Simulation summary

amorphous In-Ga-Zn oxide (In:Ga:Zn = 1:3:6), Zn atom (bonded to 4 O; 3.41 Å from the defect) at an O vacancy with one H 2.4 Å away (charge -1; as H on metal; the missing O was bonded to 2 In, 1 Ga and 1 Zn; the metals nearest to the vacant site are In at 1.7 Å, Ga at 1.9 Å, Zn at 2.3 Å, In at 2.6 Å and Zn at 3.4 Å) by r²SCAN (remark: not checked against measurements; a learned potential made the glass; it may ionize in a larger cell; metals trap two of the electrons, and in HSE06 such forms are almost never as stable as charge +1; without the cell's charged background, about 0.2 eV higher per unit of positive charge; with the core hole its sign may differ) -> Zn 1s binding energy shift without final-state effects, relative to the Zn average in the defect-free film -0.08 eV, initial-state ΔBE(Zn 1s) vs. the same atom without the defect 0.18 eV
near-interface C_O in an a-HfO2/a-In3GaZn2O8 stack, at a depth of 0.5 Å in amorphous In3GaZn2O8 from interface 1 by TASK (remark: one site in one model; one charge is only metastable; the glass itself may hold the carrier; includes a wider rearrangement of the stack; the same calculation in HSE06 missed its lab check) -> thermodynamic charge-state transition energy (+2/+1) measured from the valence band top of amorphous In3GaZn2O8 2.57 eV
Si vacancy near the interface of HfO2/SiO2 on (001)-oriented Si, 4.4 Å into the Si from interface 1 (upper Si(001) face against SiO2), 4 Si-bonded site, E_F at VBM(Si), Si reservoir by HISS (remark: one site in one model; a nearby site is lower; a lower state of another sort isn't counted; not checked against measurements) -> defect formation energy in charge state +1 4.26 eV, defect formation energy in charge state -1 5.39 eV
SiH2Cl2* dissociation into SiHCl2* and H* on Si-terminated NbSi2(10-12) with 6.5 preadsorbed Br atoms per nm², 1.53 nm² surface supercell by harmonic transition-state theory on optB88-vdW//rev-vdW-DF2 (remark: the same calculation in rev-vdW-DF2 missed its lab check on clean surfaces' barriers; the surface itself rearranges; an adsorbed state may be short-lived; the layer rearranges into a higher form than its reference, and a lower one may exist) -> base-10 logarithm of the forward reaction rate constant in s⁻¹ at 200 °C -2.1, base-10 logarithm of the forward reaction rate constant in s⁻¹ at 300 °C 0.3, base-10 logarithm of the forward reaction rate constant in s⁻¹ at 400 °C 1.9
Si-I, Ge(Si)-S(Si) pair, total spin moment of 0 μB in the +2 charge state and 1 μB in the +1 charge state by r²SCAN + one-dimensional multiphonon theory with HSE06 coupling (remark: other routes probably dominate; such values missed their lab check badly, and real capture can be far faster) -> hole capture cross section by direct multiphonon emission at room temperature for the defect in charge state +1 9.1e-17 cm²
rock-salt PbSe, Mg(i), under the most favourable growth conditions for the dopant, Δμ_Mg = -1.61 eV relative to the elemental phase by r²SCAN+rVV10 with HSE06 band edges (remark: a lower state may be missing; not checked against measurements) -> defect formation energy at the valence band maximum (q = +2) 0.34 eV, formation energy for E_F in the middle of the band gap 1.06 eV
a free-standing (0001) film of 7 cation layers cut from wurtzite (P63mc) AlN, 2×2 cell, with 3 × (OH⁻ added on the positive face and H⁺ added on the negative face), doped with 1 Lu for Al per 33 Å² cell, dopants in the middle layers by r²SCAN+rVV10 (remark: not checked against measurements; sensitive to the arrangement of H; the k-mesh can miss a band edge; 4f levels left out) -> ionization potential E_vac − E_VBM at the positively polarized surface 5.38 eV, ionization potential of the negatively polarized surface 3.65 eV, electron affinity χ of the positively poled surface 2.52 eV, EA (negative polar face) 0.78 eV, calculated energy gap (counting any surface states) 2.87 eV
m-ZrO2, Cl(O)-La(Zr) pair, net charge 0, at the O lattice position having 3 Zr atoms 2.05 to 2.16 Å away by r²SCAN -> net Bader charge of one oxygen atom located 5.3 Å from the centre of the defect -1.30 e, net Bader charge of one zirconium atom located 5.7 Å from the centre of the defect 2.65 e
gas-phase protolysis PtH(CH3)(cod) + H2 → PtH2(cod) + CH4, cod: 1,5-cyclooctadiene by PBE0-D3(BJ)//ωB97X-D3(BJ) (remark: the same calculation in ωB97M-V missed its lab check on activation energies) -> TS enthalpy at 298 K relative to separated reactants (singlet pathway, step 2 of 2) 93.0 kJ/mol
diffusion of the Ti self-interstitial along the coincidence interface of C54 TiSi2(001) with two sheets of graphene, matched at 1:4 surface cells, rotated by 0.1°, graphene strained by -2.8% and -3.4%, with a the shortest axis and c the longest by rev-vdW-DF2 (remark: the same calculation in r2SCAN missed its lab check; an idealized interface; the defect's lowest form includes an antisite, and might come apart; a path might leave an antisite behind) -> migration barrier in the easiest direction minus the bulk's, plus the segregation energy -1.91 eV
gaseous Zn(OiPr)2, name: diisopropoxozinc by binary-encounter-Bethe (BEB) theory on G0W0 levels//ωB97X-D3(BJ) (remark: not checked against measurements) -> ⟨σ_ion v⟩ for Maxwellian electrons at kT_e = 2 eV 4.2e-16 m³/s, ⟨σ_ion v⟩ for Maxwellian electrons at kT_e = 3 eV 3.7e-15 m³/s, ⟨σ_ion v⟩ for Maxwellian electrons at kT_e = 5 eV 2.6e-14 m³/s, ⟨σ_ion v⟩ for Maxwellian electrons at kT_e = 10 eV 1.5e-13 m³/s
RhSi [Pnma], dissolved Nb, rich limits set by the pure elements or spontaneous vacancies, ignoring other compounds by PBEsol on r²SCAN geometries (remark: not checked against measurements) -> activation energy for interstitial diffusion at equilibrium under Rh-rich conditions, referenced to the most stable site 4.28 eV, activation energy for interstitial diffusion at equilibrium under Si-rich conditions, referenced to the most stable site 4.97 eV
Hf1 O4 Zr1 [Pc, no. 7], Y(Hf)-H(i) pair, polar orthorhombic phase, Hf and Zr in alternate (001) planes, charge -1, spin 1/2, about C1 symmetry, nucleus: O with 2 Zr at 2.11 to 2.30 Å and 2 Hf at 2.13 to 2.20 Å, 2.3 Å from the atom with the most spin by HSE (remark: this charge is never the stable one) -> p-projected spin magnetization within the atom's PAW sphere 0.009 electrons
SiO2(101) (α-cristobalite, 4.9 single silanols/nm²), band of the Si-O stretch of OH bonded to Si (the lower in wavenumber of 2 such; one mode per cell) at the reacting site after the step Zn-O-H* + HfCl4 → Zn-O-HfCl3* + HCl (earlier: ZnMe2 binds at O-H and loses Me as CH4, then H2O replaces the grafted group's Me with OH, releasing CH4), 1.6 nm² supercell by GGA-PBEsol (remark: not checked against measurements; the product may have lower forms) -> IR intensity per cell with the field normal to the surface 79 km/mol
N_3≡Mg configuration, Mg substituting for the dangling-bond Ga, near the interface of SiO2 on the polar GaN faces, Ga-face GaN(0001)/SiO2, interface no. 1, 0.6 Å on the GaN side by r²SCAN (remark: one site in one model; shallow levels aren't counted) -> stable charge state across the GaN band gap 0.00 e
LaCl3 (10-10) surface, reaction La(dmpe)* + 3 Cl* → La vacancy + LaCl3(dmpe)(g) (dmpe = 1,2-bis(dimethylphosphino)ethane) at a top La atom (originally bonded to 8 Cl), surface unit cell of 1.96 nm² by RPBE//r²SCAN+rVV10 (remark: not checked against measurements) -> etch product desorption energy 1.37 eV
non-crystalline SiC hydrogenated to 42 at.% H (cell formula Si40C44H60), reaction Si-CH3 + HBr → Si-Br + CH4 of one molecule with one Si-CH3 bond, one representative 1.89 Å Si–C bond, attacked Si bonded to 4 C, leaving C bonded to 3 H and 1 Si at 111°, 111° and 112° to the bond, before the molecule arrives by r²SCAN+rVV10 (remark: the glass is a bond-switching model) -> Bader charge on Si at the site of attack 2.72 e, Bader charge on the leaving C atom -0.70 e
second reaction intermediate for hydrolysing the Si–O bond of Si(OH)3–OSiH3 (a cluster representing SiO2) under acid conditions with H3O⁺ in water, 4 further explicit waters, etchant at 1 mol/L, associative path; at this point: adduct by ωB97M-V/SMD//B3LYP-D4 -> Wiberg bond order (WBO) of the silicon–oxygen bond to the leaving group 0.44, IAO charge on the central Si atom 1.89 e, net atomic charge of the leaving O from IAO population analysis -0.85 e
hydrogen interstitial (H_i) in amorphous In-Ge oxide with In:Ge = 5:1, 155-atom supercell, sample 1 by HSE (remark: a learned potential made the glass; not checked against measurements; the RPA puts such levels lower in energy; the trap may ionise in a larger cell) -> E_C − ε(+1/-1) with each charge state at its lowest-energy site -0.74 eV
clean AlN(0001)-2×2 with Al adatoms, reaction NH2N(CH3)2(g) → NH2* + N(CH3)2* (dissociative adsorption; NH2 goes to the Al rest atom and N(CH3)2 to the Al adatom) at an adatom and the nearest rest atom (bare Al and bare Al), 1.00 nm² cell by transition-state theory on rev-vdW-DF2//r²SCAN+rVV10 (remark: r2SCAN+rVV10 missed its lab check on barriers) -> base-10 log of the elementary-step rate constant, in s⁻¹, from the adsorbed initial state at 1100 °C 11.9, base-10 log of the elementary-step rate constant, in s⁻¹, from the adsorbed initial state at 1350 °C 12.1, base-10 log of the elementary-step rate constant, in s⁻¹, from the adsorbed initial state at 1600 °C 12.3
adsorbate-free (111) surface of CoSi2 with Si/Co/Si as its top three atomic layers, Cl atom (in Cl2Ga; bonded to Ga, and to Si of the surface) of reacted GaCl3 (split into Cl2Ga (on Co and Si) and Cl (on Co and Si)), adsorbed at a surface density of 0.91 × 10¹⁴ per cm² by RPBE ΔSCF on r²SCAN+rVV10 geometries (remark: its lab check passed, but had no case like this; other products may be lower) -> Cl 2p3/2 binding energy (referenced to the Fermi level, calibrated to one measured line) 198.71 eV
Mo((CH3)3CN)2(N(CH3)2)2* dissociating to Mo((CH3)3CN)2(CH3NCH2)(N(CH3)2)* + H* on Mo(110) with θ(Zn) = 14.3 nm⁻², 1.75 nm² surface supercell by harmonic transition-state theory on optB88-vdW//rev-vdW-DF2 (remark: the same calculation in rev-vdW-DF2 missed its lab check on clean surfaces' barriers; may be too fast, as any rise to the separated fragments isn't counted) -> base-10 logarithm of the forward reaction rate constant in s⁻¹ at 200 °C -0.2, base-10 logarithm of the forward reaction rate constant in s⁻¹ at 300 °C 2.4, base-10 logarithm of the forward reaction rate constant in s⁻¹ at 400 °C 4.2, log10 of the reactive sticking coefficient at 300 °C -8.1
In-Ga-Zn oxide (amorphous, 5:1:6 metal atomic ratio), O atom (of a hydroxyl; neighbours Zn at 2.05 Å (which has 4 O), In at 2.18 Å (6 O), In at 2.22 Å (5 O); H at 1.020 Å; 1.02 Å from the defect) at interstitial H (charge +1; as a hydroxyl; nearest metals Zn at 2.2 Å, In at 2.5 Å, Zn at 2.5 Å, In at 2.5 Å and In at 2.6 Å), broadening of 1 eV, energy axis shifted so the ZnO peak matches experiment by r²SCAN with half a core hole (remark: such values missed their lab check; a learned potential made the glass) -> photon energy at which the O K-edge absorption cross section first reaches 0.25 Mb 532.90 eV, center of mass of the O K-edge XAS spectrum between 528 and 548 eV 540.25 eV, location of the 1st of 2 maxima in the O K-edge absorption cross-section 534.2 eV, energy of the 2nd of 2 maxima in the oxygen K-edge X-ray absorption spectrum 540.8 eV
OH/H-terminated Ge(100)-(2×1) (one of each per dimer, all OH on the same side of the dimer row), Cl atom (in Cl3Zr; bonded to Zr; one of 3 alike) of reacted ZrCl4 (split into Cl3HOZr (with OH from the slab, on O) and Cl (on Ge)), adsorbed at a surface density of 0.78 × 10¹⁴ per cm² by HSE06 ΔSCF on r²SCAN+rVV10 geometries (remark: not checked against measurements; other products may be lower) -> Cl 2p3/2 binding energy minus that of Cl bonded to Zr in gaseous ZrCl4 -2.45 eV
In-Ga-Zn oxide (amorphous, 2:3:1 metal atomic ratio), Ga atom (bonded to 4 O; 3.57 Å from the defect) at an O vacancy holding two H (charge 0; as two H on metals; the missing O was bonded to 1 In, 2 Ga and 1 Zn; nearest metals Ga at 2.0 Å, Ga at 2.2 Å, In at 2.3 Å, Zn at 2.8 Å and Ga at 3.4 Å) by LAK on r²SCAN geometries (remark: such values missed their lab check; a learned potential made the glass) -> ⁷¹Ga quadrupolar coupling constant C_Q -8.6 MHz
rutile TiO2 with 1 In for Ti and 1 P for Ti in 16 formula units, lowest arrangement found, stress-free, space group Cm, the ideal rutile cell's axes a ≤ b by GGA-PBEsol (remark: the same calculation in PBEsol on the r2SCAN+rVV10 structure missed its lab check) -> ion-clamped dielectric constant in the a direction 6.62, electronic dielectric constant ε_∞ along b 6.62, ε_∞ along c 8.02
hydroxylated α-Al2O3(0001) surface with 5.1 terminal and 5.1 bridging OH groups per nm², C atom (bonded to 3 H and C; 2.4 Å above the adsorbate-free surface's top heavy atom) of intact adsorbed acetylacetone (enol), adsorbed at a surface density of 0.73 × 10¹⁴ per cm² by r²SCAN+rVV10 (remark: a bond of the surface opens) -> carbon–hydrogen bond length 1.09 angstrom, C–C bond length 1.49 angstrom
Ga dangling bond (backed by three N) with added NH2 near the interface of Al2SiO5 on GaN(0001), Ga-face GaN(0001)/Al2SiO5, interface no. 1, 0.8 Å on the GaN side by r²SCAN (remark: one site in one model; a lower structure may be missing; the passivant also bonds to other atoms; its depth differs with its charge; the same calculation in HSE06 missed its lab check) -> Fermi level position above the GaN VBM where the stable charge state changes between +2 and 0 0.15 eV
amorphous-phase La2Si2O7, one N2 molecule, at rest in the lowest-energy site of one cell, centered 2.28 Å from the nearest atom of the pristine glass, shortest contact N–O 2.63 Å by r²SCAN+rVV10 (remark: a learned potential made the glass; bonds of the glass change) -> net molecular charge (Bader) -0.07 e, length of the intramolecular bond (r_intra) 1.113 angstrom, largest single-atom displacement of the glass network 1.34 angstrom, host strain energy 0.40 eV, host distortion energy retained after the gas is removed 0.28 eV
Al at the Σ9 (114)[1-10] symmetric tilt grain boundary in bcc W, substituting for W, 4.69 solute atoms per nm² by LAK + Landauer transport (remark: the same calculation in r2SCAN missed its lab check on pure metals' clean boundaries; may not be converged) -> segregation-induced change in GB specific resistance 0.52 fΩ m², resistance–area product (RA) 2.07 fΩ m², mean electron reflectivity 61.2 %, Landauer conductance per unit area 0.2964 ×10¹⁵ S/m²
Si3N4 on the polar faces of Al0.25Ga0.75N, N atom (bonded to 4 Si at 1.78 to 1.95 Å; 3.5 Å from the defect's centre; 3.5 Å into the amorphous Si3N4 from the interface at the metal face (0001) of Al0.25Ga0.75N) at an N vacancy (charge +3; 5.3 Å into the amorphous Si3N4 from the interface at the N face (000-1) of Al0.25Ga0.75N) in a stack by PBEsol ΔSCF on HSE06 geometries (remark: atoms' shifts narrowly missed their lab check; one small model of the interface; includes a wider rearrangement of the stack; atoms move off their sites; includes this model's interface dipole) -> N 1s binding energy shift referenced to the average in the interior of defect-free Al0.25Ga0.75N 2.31 eV, ΔE_init(N 1s) relative to the mean binding energy inside defect-free Al0.25Ga0.75N 1.91 eV, N 1s CLS, final-state term (zero at the mean line inside defect-free Al0.25Ga0.75N) 0.40 eV
non-crystalline In-Ga oxide of metal composition In:Ga = 1:1, In atom (bonded to 6 O at 2.00 to 2.31 Å), non-defective cell, melt-quench realization 8 by HSE06 on r²SCAN geometries (remark: such values missed their lab check, which had only other elements; a learned potential made the glass) -> C_Q(¹¹⁵In) -311 MHz